First-principles data

One impact of a neutral 5 eV O atom on Si3N4 (amorphous, rearranged, with NH2 and NH) (normal impact, in-plane distance from the aim point 1.12 Å for N (depth 4.2 Å) and 0.41 Å for Si (depth 5.2 Å), sample at 0 K, depths referenced to the topmost host atom, negative outward) was studied in r2SCAN molecular dynamics (remark: one trajectory, not a mean; a learned potential made the glass), where its distance from the projectile to the nearest atom at 1.2 fs equals 2.87 Å, its distance from the projectile to the nearest atom at 9.2 fs equals 2.47 Å, its distance from the projectile to the nearest atom at 17.2 fs equals 2.19 Å, its distance from the projectile to the nearest atom at 25.2 fs equals 2.13 Å, its distance from the projectile to the nearest atom at 33.1 fs equals 2.25 Å and its distance from the projectile to the nearest atom at 41 fs equals 2.27 Å.

One impact of a neutral 25 eV Ar atom on α-quartz SiO2(0001) with 9.7 geminal silanols per nm² after 6.3 OH per nm² were exchanged for Cl (perpendicular incidence, aimed 0.1 Å off the highest Si atom, path 1.97 Å from Cl (2.7 Å above the top) and 1.32 Å from H (1.7 Å above the top), substrate at 0 K, depths from the host's highest atom, positive downward, negative above) was studied in r2SCAN molecular dynamics (remark: one trajectory, not a mean), where its distance from the projectile to the nearest atom at 1.2 fs equals 3.69 Å, its distance from the projectile to the nearest atom at 7.1 fs equals 3.16 Å, its distance from the projectile to the nearest atom at 13 fs equals 2.69 Å, its distance from the projectile to the nearest atom at 19 fs equals 2.34 Å, its distance from the projectile to the nearest atom at 25.1 fs equals 2.13 Å and its distance from the projectile to the nearest atom at 31.4 fs equals 2.07 Å.